Calculated properties

| compound | symmetry | system | functional | calculated band gap [eV] |
|---|---|---|---|---|
| CsBrF<sub>2</sub> | #58 | +1.5% biaxial strain in the (010) plane, other dimensions held | HSE06 hybrid DFT | 5.19 |